Q: What does HSE06 give for a (101) film of Mg3Zr4 (about 9 Å thick ({771} on the underlying cubic axes), with In for the outermost Mg)?
A: The computed band gap E_g is 0.0 eV.

Task: estimate the r2SCAN result for a (10-10) slab of YScO2 (space group R-3m, rhombohedral) (10.2 Å thin film).
Answer: computed band gap E_g 0.0 eV

Task: estimate the optB88-vdW result for a (110) slab of TaNiAl2 (slab thickness of about 8 Å, surface indexed in the ordered cell).
Answer: computed band gap E_g 0.0 eV

Q: What does HISS give for Hf2NiC (space group Cmcm, orthorhombic)?
A: The computed band gap E_g is 0.0 eV.